Simulation summary

r2SCAN+rVV10 gives Nb2SeO6 in P2_1 a density of 4.79 g cm⁻³, an E_compound − E_competing phases of 24 meV/atom and an energy of cohesion of 6.09 eV atom⁻¹.

r2SCAN+rVV10 predicts that ordered In0.2Al0.8As in P2_1 has a density of 4.19 g cm⁻³, an E_compound − E_competing phases of 6 meV/atom and an energy of cohesion of 3.84 eV atom⁻¹.

r2SCAN+rVV10 predicts that Au2RuSe3 in P-1 has a density of 9.07 g cm⁻³, an E_compound − E_competing phases of 166 meV/atom, an energy of cohesion of 3.88 eV atom⁻¹ and a density of states at the Fermi level of 0.13 per eV per atom.

optB86b-vdW gives BiGaO3 in Cm a density of 8.25 g cm⁻³ and an E_compound − E_competing phases of 9 meV/atom.

r2SCAN+rVV10 gives ScAg3Sb2 in P4mm a density of 8.01 g cm⁻³, an E_compound − E_competing phases of 48 meV/atom, an energy of cohesion of 3.55 eV atom⁻¹ and a density of states at the Fermi level of 0.29 per eV per atom.

r2SCAN+rVV10 predicts that ordered RhAs0.8P0.2 in Pmc2_1 has a density of 9.27 g cm⁻³, an E_compound − E_competing phases of 81 meV/atom, an energy of cohesion of 5.05 eV atom⁻¹ and a density of states at the Fermi level of 0.43 per eV per atom.

r2SCAN+rVV10 predicts that Mg2HgO3 in P-1 has a density of 6.66 g cm⁻³ and an energy of cohesion of 4.23 eV atom⁻¹.

r2SCAN predicts that HfNb2O5 in I-4m2 has a density of 7.16 g cm⁻³, an E_compound − E_competing phases of 75 meV/atom, an energy of cohesion of 7.15 eV atom⁻¹ and a density of states at the Fermi level of 0.16 per eV per atom.